Computed values

- SrTaSO7 (P-1): r2SCAN meta-GGA energy of formation -2.49 eV per atom
- Ge2TeS6 (Cc): r²SCAN+rVV10 energy of formation -0.23 eV per atom
- TaRh3Ge3 (Pm): r2SCAN meta-GGA energy of formation -0.46 eV per atom
- Zr2Ge3 (C2/c): r2SCAN meta-GGA energy of formation -0.67 eV per atom
- RbBa2BiTe (Pnma): r²SCAN+rVV10 energy of formation -1.32 eV per atom
- BiSc2F3 (P4mm): r²SCAN+rVV10 energy of formation -3.05 eV per atom
- NbMoO2 (R-3m): r2SCAN meta-GGA energy of formation -1.84 eV per atom
- Sc2GaP (Cmcm): r2SCAN meta-GGA energy of formation -1.18 eV per atom
- Al2(P2O6)(O2) (P-1): r2SCAN meta-GGA energy of formation -2.38 eV per atom [lab value: AlPO4 (phase not stated): formation enthalpy -1733.8 kJ/mol (single crystal, 298 K)]
- ZnMn2SiS5 (Cmm2): r²SCAN+rVV10 energy of formation -0.95 eV per atom
- Cr5B4 (P-4m2): r2SCAN meta-GGA energy of formation -0.33 eV per atom
- CoFeSe3 (Pca21): r²SCAN+rVV10 energy of formation -0.33 eV per atom
- Cu2ZnAs2 (R-3m): r²SCAN+rVV10 energy of formation -0.06 eV per atom
- YNbPd2Se5 (P21/c): r²SCAN+rVV10 energy of formation -1.02 eV per atom
- Cr3VS8 (P63/mmc): r2SCAN meta-GGA energy of formation -0.78 eV per atom
- ScBi3As4 (Pm): r²SCAN+rVV10 energy of formation -0.32 eV per atom